B1 CdS, calcium dopant on a cadmium site, 1/16 substitution; PBEsol+SOC; computed gap between filled and empty levels 0.090 eV
Ag2Cu2TeO6, (010)-cut slab, about 9 Å thick, orientation given in the ordered crystal's axes, with zinc in place of the outermost copper; BEEF-vdW; net moment 0.09 μB/atom
ordered Cd0.2Hg0.8S (Cm, No. 8); PET-MAD-S 1.6 (machine-learned potential); energy of formation -0.35 eV/atom
Sr2Au3Zn4Al (P-4m2, No. 115), neutral strontium vacancy defect, supercell size: 30 atoms, reference: pure elements; DFT (r2SCAN); defect formation energy 3.01 eV
PbMn2O6 (P-31m, No. 162); DFT (r2SCAN) (remark: not the ground state); energy of formation -1.70 eV/atom
YPdAl (Pnma), (001) surface, 15.3 Å film; r2SCAN+D3(BJ)-ATM; density of states within about 0.2 eV of the Fermi level 0.574 states/eV per atom
Ca4IrO6 (R-3c, No. 167), lanthanum dopant on a calcium site (8-fold site), 1/16 substitution; DFT (r2SCAN); net spin moment of the cell 3 μB; largest spin moment on one atom 0.440 μB
palmierite-type Sr3V2O8, iridium dopant on a strontium site (10-fold site), 1/6 substitution; DSH (remark: doubtful: differences from other cells or methods may come from unequal k-meshes, smearings or other settings); largest spin moment on one atom 2.117 μB